crystal  symmetry  case  theory  remark  result
amorphous phase of In-Ga-Zn-O with 3:1:2 cation stoichiometry  -  O atom (neighbours Zn at 2.04 Å (which has 5 O), In at 2.06 Å (4 O), In at 2.09 Å (6 O); 2.65 Å from the defect) at an O vacancy (charge +1; the missing O was bonded to 1 In, 1 Ga and 2 Zn; nearest metals Ga at 1.8 Å, In at 2.0 Å, Zn at 2.6 Å, Zn at 2.8 Å and Zn at 2.9 Å)  DFT-r2SCAN  a learned potential made the glass; the structure isn't a minimum in HSE06; this form is never the stable one in HSE06  s-orbital spin population in the atom's PAW sphere 0.008 electrons; spin-up minus spin-down p occupancy of the atom's PAW sphere 0.109 electrons
simulation model 2 of a non-crystalline SiO$_{2}$ layer over non-crystalline InGaZnO$_{4}$  -  O atom (bonded to 1 Si at 1.61 Å, 1 Zn at 1.96 Å and 1 In at 2.31 Å; 0.1 Å into the amorphous SiO2 from the interface) in a stack  PBEsol ΔSCF on HSE06 geometries  atoms' shifts narrowly missed their lab check; one small model of the interface; includes this model's interface dipole  oxygen 1s binding energy minus its average over the interior of the amorphous InGaZnO$_{4}$ layer 0.29 eV; initial-state contribution to the O 1s core-level shift relative to the mean line inside the amorphous InGaZnO$_{4}$ -0.50 eV; O 1s binding-energy shift due to final-state effects (reference: average line inside the amorphous InGaZnO$_{4}$ film) 0.79 eV
fluorinated α-Al2O3(1-102), with 8.2 terminal F and 8.2 bridging F per nm²  -  band of the Al-F stretch of F bonded to Al (the lower in wavenumber of 2 such; 9 modes per cell), simulation cell of 1.2 nm²  DFT-PBEsol  not checked against measurements; rough, from few k-points  IR intensity per cell summed over both in-plane directions 100 km/mol
the gas-phase dissociative ionization e⁻ + Fe(C4H6)(CO)2 → Fe(CO)2⁺ + 1,3-C4H6 + 2 e⁻  -  ligand: butadiene  r2SCAN-D4//ωB97X-D3(BJ)  not checked against measurements; a ground state's spin is unsure  reaction threshold energy from thermochemistry at 0 K 9.27 eV
rutile TiO2  -  (110) film at -0.5% biaxial strain, space group Imma, the ideal rutile cell's axes a ≤ b  DFT-PBEsol  not checked against measurements; its symmetry isn't settled  a 4.588 Å; unit cell parameter b 4.588 Å; cell length c 2.924 Å; V/Z 30.78 Å^3; max(abs(α − 90°), abs(β − 90°), abs(γ − 90°)) 0.5 deg
wurtzite AlN with Gd on 33.3% of the cation sites  -  (0001) film at -2% biaxial strain, one quasi-random Al32Gd16N48 cell, lowest unconstrained path found for polarization reversal in 48 formula units  r2SCAN+rVV10  not checked against measurements  barrier height for polarization switching 21.7 meV per formula unit
WN  Pm-3m  F migration by the interstitial mechanism, at rest F takes a site of N and pushes that atom out, at the highest saddle for diffusion in three dimensions, F next to 3 W and 3 N  DFT-r2SCAN  -  F Bader charge -0.73 e; volume of the F atom's Bader basin 6.9 Å^3
amorphous In-Ga-Zn oxide (In:Ga:Zn = 1:4:1)  -  O atom (bonded to 2 In and 1 Ga; 3.99 Å from the defect) at an O vacancy holding one H (charge -1; as H on metal; the missing O was bonded to 1 In and 2 Ga; nearest metals Ga at 1.4 Å, In at 1.9 Å, Ga at 2.1 Å, In at 3.4 Å and Ga at 3.5 Å)  DFT-r2SCAN  such values missed their lab check; a learned potential made the glass; metals trap two of the electrons, and in HSE06 such forms are almost never as stable as charge +1  ¹⁷O quadrupole coupling C_Q (eQV_zz/h) 4.52 MHz; electric-field-gradient (EFG) asymmetry η 0.73
an extra K atom in amorphous ZrO2  -  Fermi level at mid-gap  DD-PBE0 on r2SCAN geometries  not checked against measurements; a learned potential made the glass  equilibrium charge state 1 e
encounter complex in the gas-phase protolytic reaction of MoO$_{2}$I$_{2}$ with CH$_{3}$OH yielding MoO$_{2}$(CH$_{3}$O)I and HI  -  in the singlet electronic state  ωB97M-V//ωB97X-D3(BJ)  not checked against measurements  relative enthalpy at 298 K (vs. separated reactants) -45.5 kJ mol⁻¹
the reaction Mo(NH3)(OH)* → MoO(NH3)* + H* on Mo/N-terminated β-Mo2N(001)  -  -  r2SCAN+rVV10//rev-vdW-DF2  this method puts whole depositions too far uphill  reaction energy with each species adsorbed separately -0.68 eV
an isolated pair of neutral Co and Sb atoms  -  lowest electronic state found, head-on collision, by centre-of-mass energy  scalar-relativistic r2SCAN  not checked against measurements; r2SCAN's free Co atom has a configuration that isn't the lowest in CCSD(T)  distance of closest approach r$_{0}$ at E = 1 eV 1.849 Å; distance of closest approach r$_{0}$ at E = 3 eV 1.756 Å; distance of closest approach r$_{0}$ at E = 10 eV 1.582 Å; distance of closest approach r$_{0}$ at E = 30 eV 1.363 Å; distance of closest approach r$_{0}$ at E = 100 eV 1.099 Å
dissociative ionization of gas-phase BCl$_{3}$(NH$_{3}$) by electron impact to give BCl$_{2}$(NH$_{3}$)⁺ + Cl + 2e⁻  -  -  CCSD(T)//ωB97X-D3(BJ)  not checked against measurements  reaction threshold energy from thermochemistry at 0 K 10.55 eV
tetragonal (P42/nmc) ZrO$_{2}$ doped with 6.25 at.% Si (cation basis)  -  lattice-matched to the polar phase's (111) plane under +1% biaxial strain, own minimum-energy orientation, cation disorder from a single Zr$_{30}$Si$_{2}$O$_{64}$ SQS  DFT-PBEsol  not checked against measurements; the tetragonal cell is distorted, and is tetragonal only on average  smallest of the three pseudocubic lattice parameters 5.052 Å; intermediate-length cell edge in the pseudocubic setting 5.101 Å; longest pseudocubic lattice parameter 5.200 Å
substitutional defect Cu_Hf in an unsupported 1T-HfS$_{2}$ sheet one monolayer thick  -  -  DFT-HSE06  such values missed their lab check  (2-/-) thermodynamic transition level above the valence band edge 1.39 eV; (2-/-) thermodynamic transition level below the conduction band edge 0.79 eV; (-1/-2) charge transition level relative to the vacuum level -5.67 eV
amorphous In-Ga-Zn oxide (In:Ga:Zn = 1:3:2)  -  O atom (neighbours Ga at 1.78 Å (which has 4 O), Zn at 1.87 Å (4 O), Zn at 1.96 Å (4 O)), defect-free, quenched sample 3, 1 eV broadening, energy scale calibrated to ZnO's measured peak  r2SCAN with a full core hole  such values missed their lab check; a learned potential made the glass  O K-edge absorption onset at a cross section of 0.25 Mb 532.20 eV; O K-edge XAS centroid (528–548 eV) 538.72 eV; oxygen K-edge absorption peak energy (1st of 3 peaks) 534.2 eV; E$_{peak}$ (O K-edge XAS, 2nd of 3 peaks) 537.0 eV; position of the 3rd of 3 oxygen K-edge X-ray absorption peaks 541.5 eV
ε-Cu$_{3}$Sn  Pmmn, no. 59  a < b setting  DFT-r2SCAN  not checked against measurements  electron-phonon interaction constant lambda 0.283; transport e-ph coupling strength in the a direction, λ$_{tr}$,a 0.282; transport e-ph coupling strength in the b direction, λ$_{tr}$,b 0.306; λ$_{tr}$,c 0.322; Allen-Dynes logarithmic average phonon frequency 12.4 meV
alpha-quartz silica  P3$_{2}$21, no. 154  O$_{\mathrm{i}}$-H$_{\mathrm{i}}$ complex, charge +1, C1 symmetry, local vibrational mode: the 2nd highest of 3, a bend or wag of H across its bond to O  HSE06 at r2SCAN's lattice  -  ω$_{harm}$ 1551 cm⁻¹
trifluoroacetylacetone (enol) adsorbed on a free monolayer of MoS2  -  adsorbed without dissociation, 0.72/nm²  RPBE-D3//r2SCAN+rVV10  not checked against measurements  E$_{slab}$+ads − E$_{slab}$ − E$_{ads}$,free -0.50 eV
Si(100)-(2×1), with one H on each dimer atom  -  reaction Mo(C6H6)2 → Mo(C6H6)* + C6H6, 1.18 nm² cell  optB88-vdW//r2SCAN+rVV10  not checked against measurements; other bonds change too  product desorption energy 0.50 eV
wet-etch step in which aqueous F⁻ breaks the Si-Ge bond of the SiGe cluster model SiH$_{2}$(OH)-Ge(GeH$_{3}$)$_{3}$  -  3 additional explicit water molecules, 1 M etchant, associative mechanism  r2SCAN-D4/SMD//B3LYP-D4  this method missed its lab check  G(reactant complex) − G(separated reactants) at 25 °C 18.4 kJ mol⁻¹; relative Gibbs energy of TS1 (Si-F formation, 25 °C, separated reactants taken as zero) 45.1 kJ mol⁻¹; Gibbs energy change from the separated reactants to the first intermediate (adduct) at 25 °C 20.3 kJ mol⁻¹; Gibbs free energy of TS2 (Si–Ge bond cleavage) relative to the separated reactants at 25 °C 19.6 kJ mol⁻¹; G$_{rel}$ of intermediate 2 after bond scission and attachment of a new group to the center (25 °C, reference: separated reactants) 2.6 kJ mol⁻¹; Gibbs free energy of TS3 (H transfer) relative to the separated reactants at 25 °C 7.6 kJ mol⁻¹
aluminum (Al)  Fm-3m, no. 225  Co_Al-O_i pair, 108 atoms in the defect-free supercell  PBEsol on rescaled r2SCAN geometries  not checked against measurements; takes r2SCAN's k-mesh correction, which is too large for this functional; too high if the lone guest has a lower state with a moment; may not be converged with the k-mesh; only an order of magnitude, with no vibrational entropy  log₁₀ K$_{pair}$ at 100 °C (dilute-limit equilibrium ratio of pair concentration to the product of isolated-solute concentrations, all per host atom) 2.1; log₁₀ K$_{pair}$ at 400 °C (dilute-limit equilibrium ratio of pair concentration to the product of isolated-solute concentrations, all per host atom) 1.8
polar orthorhombic (Pca21) Hf$_{0.5}$Zr$_{0.5}$O$_{2}$ with In on 3.12% of the cation sites and Ta on 3.12% of the cation sites  -  relaxed lattice parameters and positions (zero stress), one Hf$_{15}$Zr$_{15}$InTaO$_{64}$ SQS, no configurational averaging  DFT-PBEsol  not checked against measurements  calculated electronic band gap (counting any defect levels) 3.69 eV
the gas-phase reaction cyclo[CH(CH2CH3)CH2CH2CH2CH2CH2] → cyclo[CH(CH2CH3)CH2CH2CH2CHCH] + H2  -  -  PBE0-D3(BJ)  not checked against measurements  Δ$_{r}$H(298 K) 133.4 kJ mol⁻¹; ΔS at 298 K and 1 bar 126 J/(mol K)